Simulation summary

Crystal; Symmetry; Method; Result
SrLuSi4N7; P63mc; DFT-r2SCAN; "hole mass (in the ab plane) 6.2 m_e; hole mass (along c) 0.80 m_e"
KAgTeF6; P3; DFT-r2SCAN; "hole mass (in the ab plane) 14 m_e; hole mass (along c) 10 m_e"
Rb2VI4Cl2; C2/m; r2SCAN+U+rVV10; "hole mass (along b) 0.58 m_e; hole mass (along c) 0.68 m_e; hole mass (normal to the bc plane) 7.0 m_e"
C12H12Cl3NO2; P-1; r2SCAN+rVV10; "hole mass (at 12° from [1−10]) 3.5 m_e; hole mass (at 21° from a) 26 m_e"